First-principles data

Crystal	Case	Method	Remark	Energy change on reactive adsorption of the gas-phase molecule (negative if exothermic) [eV]
W(CO)$_6$ adsorbed on aminated monoclinic HfO$_2$(001), with 3.8 bridging NH$_2$ and 3.8 bridging OH per nm²	coverage 0.95 per nm², reacted: WC6H2NO6 (with NH2 from the surface, on Hf)	r2SCAN+rVV10	not checked against measurements; the surface is metastable, as it has a lower form; other products may be lower	-1.03
trisilylamine (TSA) on the bare GaN(10-10) surface	coverage 1.01 per nm², reacted: split into Si3NH7 (on N) and 2 × H (on Ga), 2 Si-H bonds opened	rev-vdW-DF2//r2SCAN+rVV10	not checked against measurements; other products may be lower	-4.81